First-principles data

We ran r2SCAN on the Te_Si defect (site 2 of 2) in alpha-Si3N4 [No. 159] (1/12 substitution) and found that its lattice constant a is 7.966 angstrom, its lattice parameter c is 5.617 angstrom, its avg. dopant–NN distance (4 neighbors) is 2.054 angstrom and its volume change per atom is 5.053 %.
When a 2D slab of HfVS2Se2 is calculated with PBEsol, the lattice constant a is 3.453 angstrom, the b is 5.995 angstrom and the thickness between the outermost atoms is 3.091 angstrom.
We ran r2SCAN on the Al_Si defect (site 5 of 6) in Si3GeSn2 [No. 156] (1/18 substitution) and found that its lattice constant a is 4.102 angstrom, its lattice parameter c is 20.73 angstrom, its avg. dopant–NN distance (4 neighbors) is 2.557 angstrom and its volume change per atom is 0.397 %.
When CaSn2S3 [No. 139] is calculated with r2SCAN, the lattice constant a is 4.086 angstrom and the lattice parameter c is 17.42 angstrom.
When the Y_Ba defect (9-fold site) in Ba5V5O14 [No. 164] (1/5 substitution) is calculated with r2SCAN (remark: doubtful), the lattice constant a is 5.717 angstrom, the lattice parameter c is 12.00 angstrom, the avg. dopant–NN distance (9 neighbors) is 2.724 angstrom and the volume change per atom is -2.196 %.
We ran PBEsol on the Ce_Sr defect in alpha-Sr2VO4 (1/10 substitution) and found that its lattice constant a is 3.781 angstrom, its lattice parameter c is 12.54 angstrom, its avg. dopant–NN distance (9 neighbors) is 2.520 angstrom and its volume change per atom is 0.008 %.
When Zr5In [No. 189] is calculated with r2SCAN, the lattice constant a is 5.547 angstrom and the lattice parameter c is 5.183 angstrom.
When the Ag_Pd defect in Pd2NiZn [No. 225] (1/16 substitution) is calculated with r2SCAN (remark: doubtful: the cells may be in different spin or electronic states, so their differences needn't come from the stated change), the lattice constant a is 5.997 angstrom and the volume change per atom is 0.763 %.